- hydroxyl-terminated α-Al2O3(0001) (bridging OH, 15.3 nm⁻²), ordered monolayer of the aminosilane C10H12F5NSi (O-H* + R-SiMe2(NMe2) → O-SiMe2R* + HNMe2, R = pentafluorophenyl), molecular coverage 2.04 nm⁻², 2 per periodic cell: BEEF-vdW on rev-vdW-DF2 geometries (remark: this kind of calculation missed its lab check; such changes were mostly too negative) change in work function on coating (the step in the vacuum level, with no band bending) 1.01 eV